Calculated properties

InN in the P63mc structure containing 4.5×10²⁰ carbon impurities per cubic centimeter on 1.39% of the indium lattice positions, periodic neutral dopants, r2SCAN lattice of the undoped material, dopant site symmetry m, SOC not included; TASK on r²SCAN geometries (remark: not checked against measurements); ΔE_VBM (doped minus undoped, host cores aligned): -0.029 eV; retained spectral weight at the valence band maximum (VBM): 84 %; carbon character of the valence band edge: 0.0 %; change in CBM energy due to doping, with the host atom cores as reference: -0.041 eV; unfolded spectral weight of the conduction band minimum: 86 %; fraction of the conduction band edge state on carbon: 0.3 %
NiAl (nickel monoaluminide) (Pm-3m, no. 221), iodine in an interstitial position (I_i), I_Al plus the kicked-out Al atom, p_HI = p_H2 = 1 bar, competing compounds not considered; DFT-r2SCAN (remark: not checked against measurements; the lowest interstitial has a host atom off its site, which may take a high barrier to reach; the small cell strains the interstitial, raising its energy); log10 of the equilibrium concentration of dissolved I in atoms per host atom at 100 °C: -140.5; log10 of the equilibrium concentration of dissolved I in atoms per host atom at 400 °C: -79.5; log10 of the equilibrium concentration of dissolved I in atoms per host atom at 800 °C: -51.1
the reaction Ir(CH2CCH2)* → Ir* + CH2CCH2* on Si-terminated IrSi(011) (axes b < a < c) precovered with 16.5 Si per nm², 1.57 nm² cell; harmonic transition-state theory on optB88-vdW//rev-vdW-DF2 (remark: the same calculation in rev-vdW-DF2 missed its lab check on clean surfaces' barriers; the surface itself rearranges; the barrier may be too low, as DFT didn't follow the whole path); base-10 logarithm of the forward reaction rate constant in s⁻¹ at 200 °C: 5.3; base-10 logarithm of the forward reaction rate constant in s⁻¹ at 300 °C: 6.9; base-10 logarithm of the forward reaction rate constant in s⁻¹ at 400 °C: 8.0; log10 of the reverse rate coefficient in s⁻¹ per surface site at 300 °C, for unit coverages of the reacting species: -8.3
ordered Hf0.5Zr0.5O2 (Pc, no. 7), yttrium-tungsten pair (Y_Hf–W_Hf), polar orthorhombic phase, Hf and Zr in alternate (001) planes, charge +1, atom: O with 1 W at 1.82 Å, 1 Zr at 2.36 Å and 1 Y at 2.40 Å, 1.8 Å from the defect; PBEsol ΔSCF on r²SCAN geometries (remark: such values missed their lab check); O 1s core-level shift relative to the same site in the perfect crystal: 1.08 eV; O 1s BE shift referenced to the mean over O sites in the pristine host: 0.85 eV
corundum (aluminium oxide), ruthenium-on-aluminum substitution (Ru_Al), charge state +1, total spin 1, approximate point group C1; DFT-HSE06; net unpaired spin on all aluminum atoms combined: 0.03 electrons; net unpaired spin on all oxygen atoms combined: 0.41 electrons; net unpaired spin on all ruthenium atoms combined: 1.56 electrons
adsorbate-free anatase TiO2(101), band of the Mo-O stretch of O bonded to Mo (one mode per cell) at the reacting site before the step MoO2Cl* → MoO2* + Cl* (earlier: MoO2Cl2 dissociates at its bond to Cl), simulation cell of 1.2 nm²; rev-vdW-DF2; average interatomic distance in the bonds that stretch: 1.680 Å
gas-phase reaction MoO2Br2 + SiCl(OSiH3)3 → MoO2BrCl + SiBr(OSiH3)3, second reactant: a molecular model of a chloride; surface modeled: silica; transition-state theory with Eckart tunneling on PBE0-D3(BJ)//ωB97X-D3(BJ) (remark: not checked against measurements); log10 of the bimolecular rate constant in cm³/(molecule·s) at 100 °C (high-pressure limit): -32.7; log10 of the bimolecular rate constant in cm³/(molecule·s) at 200 °C (high-pressure limit): -29.4; log10 of the bimolecular rate constant in cm³/(molecule·s) at 300 °C (high-pressure limit): -27.1; log10 of the bimolecular rate constant in cm³/(molecule·s) at 400 °C (high-pressure limit): -25.6
N_O defect near the interface between amorphous HfO2 and the amorphous InGa3Zn2O8 beneath it, 2.3 Å deep in the a-InGa3Zn2O8 layer measured from interface 1, bonded to 2 Ga and 1 In; HISS (remark: one site in one model; a metastable level in HSE06; the glass itself may hold the carrier; includes a wider rearrangement of the stack; not converged with the cell's size; the same calculation in HSE06 missed its lab check); (+3/+2) charge transition level above the VBM of amorphous InGa3Zn2O8: 2.91 eV
bare GaN(10-10) surface, reaction NH2N(CH3)2(g) → NH2* + N(CH3)2* (dissociative adsorption; NH2 goes to the N atom and N(CH3)2 to the Ga atom) at two top atoms that face each other across a trough (bare Ga and bare N), surface supercell of 1.32 nm²; transition-state theory on ωB97M-V//r²SCAN+rVV10 (remark: r2SCAN+rVV10 missed its lab check on barriers); common logarithm of the barrier-crossing frequency per free site, in s⁻¹, from the gas at 1 Torr and 700 °C: -3.0; common logarithm of the barrier-crossing frequency per free site, in s⁻¹, from the gas at 1 Torr and 900 °C: -2.1; common logarithm of the barrier-crossing frequency per free site, in s⁻¹, from the gas at 1 Torr and 1100 °C: -1.5; log10[k(700 °C)/s⁻¹], starting from the adsorbed state: -1.1; log10[k(900 °C)/s⁻¹], starting from the adsorbed state: 1.7; log10[k(1100 °C)/s⁻¹], starting from the adsorbed state: 3.6
MoC (P-6m2), interstitial F, another low site, F takes a site of C and pushes that atom out, F next to 6 Mo and 3 C, host C displaced off the lattice sites, 0.43 Å from the nearest ideal C site; DFT-r2SCAN; Bader charge on F: -0.77 e; F Bader volume: 7.6 Å^3
hydrogen interstitial (H_i) in a-In-Ga-Zn-O with In:Ga:Zn = 10:1:1, realization no. 5 of the 177-atom cell, electron chemical potential at the CBM, atomic reference ½H2; HISS (remark: a learned potential made the glass; the activation energy is too high, to judge by measurements); formation energy of the most stable site plus percolation barrier for migration, charge +1: 0.11 eV
α-cristobalite SiO2(101) with 4.9 OCH3 per nm², etch step (*O)3Si(OCH3) + HF(g) + HF(g) → (*O)2SiF(OCH3) + *OH + HF(g) (HF breaking the Si-O back bond, with a second HF as the proton's relay), 1.63 nm² cell; HSE06-D3(BJ)//r²SCAN+rVV10 with a CCSD(T) cluster correction (remark: r2SCAN+rVV10 missed its lab check on barriers); activation energy Ea with respect to the adsorbed reactant state: 1.41 eV; E(TS) − E(separated reactants): 0.59 eV; reverse barrier from the adsorbed products: 0.43 eV